DFT results

According to HSE06+D3(BJ), HgGaF4 (P-1) has a K0 of 39 GPa.
At the PBEsol level, ordered AgAlS0.5Se1.5 (C2) shows a K0 of 48 GPa.
According to PET-MAD-S 1.6 (machine-learned potential), ZrSn3S6Se2 (R-3m) has a K0 of 42 GPa.
At the PBEsol level, ordered Sn0.25Si0.75 (P-6m2) shows a K0 of 74 GPa.
According to HSE06, Cu3HgAl8 (Pm-3m) has a K0 of 92 GPa.
At the PBEsol level, magnesium chromate (MgCrO4) (P21/c) shows a K0 of 9 GPa.
At the PBEsol level, Be4IrGa (F-43m) shows a K0 of 190 GPa.
According to PBEsol, RbIn2ClBr2 (I4/mmm) has a K0 of 19 GPa.
At the PET-OMat-S (machine-learned potential) level, Nb2NiPt3 (C2) shows a K0 of 221 GPa.
According to PET-OMAD-S (machine-learned potential), GaBAsSb (Pmm2) has a K0 of 79 GPa.
At the PBEsol level, SrScGa2 (Amm2) shows a K0 of 41 GPa.
At the PBEsol level, Sc2NiBi (Amm2) shows a K0 of 87 GPa.
At the PBEsol level, SrNiGe3 (I4mm) shows a K0 of 85 GPa.
At the PET-OMAD-S (machine-learned potential) level, CsLiPtF6 (P312) shows a K0 of 24 GPa.
At the PET-OMat-S (machine-learned potential) level, TiCoSi (P63mc) shows a K0 of 159 GPa.
At the PBEsol level, CaPd2SiAs (I4mm) shows a K0 of 111 GPa.
At the PET-MAD-S 1.6 (machine-learned potential) level, SrRu2Ga3 (P6/mmm) shows a K0 of 109 GPa.
According to PET-OMAD-S (machine-learned potential), CdZn2S3 (I-4m2) has a K0 of 70 GPa.
At the PET-OMAD-S (machine-learned potential) level, ordered Sn0.25Ge0.25Si0.5O2 (C2/m) shows a K0 of 247 GPa.
According to PET-OMAD-S (machine-learned potential), BaPtZnIn (R3m) has a K0 of 51 GPa.
According to MACE-MPA-0 (machine-learned potential), LaPt2Al2B (P4/mmm) has a K0 of 118 GPa.
At the PBEsol level, Sr2SnSiGe (Pm) shows a K0 of 45 GPa.
At the PBEsol level, ordered In0.25Ga0.25Al0.5P (P-4m2) shows a K0 of 81 GPa.
At the PBEsol level, Fe2Pt3Mn (C2/m) (remark: not the ground state) shows a K0 of 205 GPa.
At the AFQMC level, BeO (F-43m) shows a K0 of 227 GPa. Experimentally, BeO (P63mc) has a bulk modulus of 228 GPa.
According to PBEsol, Mg2Ta2O7 (C2/m) has a K0 of 107 GPa.
At the PBEsol level, Pt2NiGa (P4/mmm) shows a K0 of 229 GPa.
According to PBEsol, SrPtCu (P-6m2) has a K0 of 74 GPa.
According to PET-OMat-S (machine-learned potential), V2Ag2C (R-3m) has a K0 of 119 GPa.
At the PET-OMat-S (machine-learned potential) level, ordered Mg0.5Hg0.5SnTe2 (P2/m) shows a K0 of 41 GPa.
At the PBEsol+D3(BJ)-ATM level, CsK2P (Fm-3m) shows a K0 of 21 GPa.
At the PBEsol level, Cu6InSn (P-6m2) shows a K0 of 129 GPa.